DFT results

compound, space group, system, theory, remark, formation energy [eV]
MnFe6Ga, No. 187, "V_Fe (q = 0) (site 1 of 2), 24-atom cell, from the pure elements", DFT-PBEsol, doubtful, 1.96